DFT results

r2SCAN gives a crystalline Ir3Au electrode on a-ZrO2 (remark: a learned potential made the glass; this method failed its lab check) an effective work function of 5.006 eV.
r2SCAN+rVV10 gives titanium aluminide (101) in contact with zirconia(001) (tetragonal zirconia structure) (remark: this method failed a lab check: a work of adhesion's change between two substrates) a work of separation of 1.98 J/m², a work of adhesion (at most twice the metal's surface energy) of 1.98 J/m² and a contact angle of 92 degrees.
r2SCAN+rVV10 with HSE06 band edges predicts that a tungsten ditelluride/tungsten sulfoselenide heterobilayer has an electron barrier from the lower sheet into the upper of 0.369 eV.
r2SCAN+rVV10 gives P4/nmm PrSF(001) deposited on P4/nmm barium hydride bromide (001) a work of separation of 0.25 J/m², a shortest distance across of 3.37 Å and an interface dipole of 0.17 eV.